Crystal  Space group  Case  Theory  Remark  Ionization potential [eV]
WTeS  C2/m  sheet, 2 layers  HSE06  -  5.03
ScYN₂  -  (112̄0) thin film, about 8 Å thick  PBEsol  -  3.04
orthorhombic Ge₂PBr  Pmn2₁, No. 31  two-dimensional (2D) nanosheet, 1 layer  rev-vdW-DF2  -  5.67
Ga2AlAs3  Cm  (010) surface, 6.0 Å film  PBEsol  -  5.10
γ-Y₂Si₂O₇(010) slab  -  10.8 Å film  PBEsol  -  6.51
tetragonal Sc₂AlN₃(110) slab  I4/mmm, No. 139  11.0 Å film  LDA  -  4.01
orthorhombic Sb₂S₃  Pnma, No. 62  two-dimensional (2D) nanosheet, 2 layers  PBE+D3  -  5.21
trigonal ordered InP₀.₅As₀.₅(112̄0) slab  P3m1, No. 156  6.3 Å film  LDA  -  5.48
Sb₂STe₂  -  neutral S monovacancy in a sheet, 35-atom cell  HSEsol  doubtful  5.29
orthorhombic ZrO₂(010) slab  Pca2₁, No. 29  10.2 Å film  r2SCAN  -  7.33
trigonal Ga₂BSbAs₂(112̄0) slab  P3m1, No. 156  5.8 Å film  HSEsol  -  5.39
rhombohedral InGaO₃(0001) slab  R3̄, No. 148  18.8 Å film  PBEsol  -  6.25
monoclinic Bi₂Sb₂S₃Te₂Se  Cm, No. 8  two-dimensional (2D) nanosheet, 1 layer  PBE+D3(BJ)  doubtful  5.05
monoclinic ordered W₀.₅Mo₀.₅O₃  Pm, No. 6  two-dimensional (2D) nanosheet, 1 layer  PBE0@PBE  doubtful  9.71
SrS  -  (001) film, about 9 Å thick  r2SCAN  -  4.68
ε-InSe  -  two-dimensional (2D) nanosheet, 3 layers  r2SCAN  -  5.75
CdSe  -  (110) film, about 9 Å thick  LDA  -  5.93
trigonal SrMg₂N₂(112̄0) slab  P3̄m1, No. 164  3.6 Å film  LDA  -  3.41
delafossite LaCuO₂(112̄0) slab  -  9.5 Å film  PBEsol  -  3.46
Pb2SSe  P4/mmm  (110) surface, 12.2 Å film  WC  -  4.55
Sb4SeTe5  C2/m  (010) surface, 8.5 Å film  PBEsol  -  4.77
orthorhombic In₂AlP₃(010) slab  Imm2, No. 44  12.2 Å film  PBEsol  -  5.30
tetragonal GeO  P4/nmm, No. 129  two-dimensional (2D) nanosheet, 5 layers  LDA  -  5.10
ZnS  -  (101̄0) thin film, about 10 Å thick  LDA  -  6.23